compound; space group; theory; density [g/cm3]; ΔE vs. competing phases [meV/atom]; E_coh [eV/atom]
rhombohedral Ge1 Pb1 Te2; R3m, #160; DFT (r2SCAN); 7.10; 53; 3.04
orthorhombic Cl2 I1 K1; Pnma, #62; r2SCAN+rVV10; 3.25; 9; 2.55